DFT results

crystal	space group	system	method	result
monoclinic BaHBr$_{2}$	P2/m	neutral Br-site vacancy ($\mathrm{V_{Br}}$) (14-fold site), calculated in a cell of 32 atoms	DFT (r2SCAN)	total spin moment per cell 1 μB; highest spin magnetic moment among all atomic sites 0.019 μB
La5P4S	I4/mmm	(110) surface, 11.9 Å film	SevenNet-0 (machine-learned potential)	surface energy σ 0.55 J/m2